| compound | symmetry | case | functional | T_C (energy-mapping method) [K] | expt. |
|---|---|---|---|---|---|
| LiCr2F6 (lithium chromium fluoride) | Pc, #7 | transition: Curie | r2SCAN fit to orders, Monte Carlo | 84 | - |
| Mn2TiTcO6 | R3 | transition: Curie | r2SCAN+U fit to orders, Monte Carlo | 358 | - |
| Ni3Fe2GeO8 | R-3m | transition: Curie | r2SCAN fit to orders, Monte Carlo | 482 | - |
| spinel manganese ferrite | - | transition: Curie | r2SCAN+U fit to orders, Monte Carlo | 536 | Curie temperature = 300 °C (polycrystal) |